Calculated properties

## F-covered amorphous HfO2 (6.7 F atoms/nm²), ligand transfer F* + SiCl3(CH3) → Cl* + SiFCl2(CH3), which hands Cl to a top Hf atom (originally bonded to 5 F and 1 O), A = 1.19 nm² per surface cell
r2SCAN+rVV10 results
remark: one patch of a glass that a learned potential made; the surface is metastable, as it has a lower form
chlorine-hafnium distance in the transition-state geometry, for the bond that forms: 2.60 Å
silicon-fluorine distance in the transition-state geometry, for the bond that forms: 1.81 Å
Si-Cl separation at the saddle point (bond broken in the reaction): 2.36 Å
F-Hf separation at the saddle point (bond broken in the reaction): 2.12 Å
lower limit of the imaginary vibrational frequency at the transition state: 43 cm-1